{"compound": "TeMoO6", "space_group": "#11", "method": "GGA-PBEsol", "⟨dNN⟩ (Te site, 5-fold coordination) [Å]": 1.902}
{"compound": "La8N4Te3Se3", "space_group": "Pm", "method": "GGA-PBEsol", "⟨dNN⟩ (Te site, 5-fold coordination) [Å]": 3.280}